Computed values

SrCa2Zn4(101) surface (Immm), top layer a half-occupied layer of Sr, then Ca
functional: DFT (r2SCAN)
E_surf: 0.72 J/m^2

Ti7MoN8(100) surface (Fm-3m), top layer Ti3MoN4, then Ti4N4
functional: DFT (r2SCAN)
workfunction: 2.89 eV

Zr4Al3C6(0001) surface (P63/mmc), top layer Al, then C and, on the other side, top layer AlC, then Al
functional: DFT (r2SCAN)
surface energy γ̄ (mean of top and bottom surfaces): 1.82 J/m^2
half the trace of the mean surface stress tensor (tensile positive): 2.6 N/m

LaIrGe (I41md), (101) surface, ending in La over Ge
functional: DFT (r2SCAN)
workfunction: 2.85 eV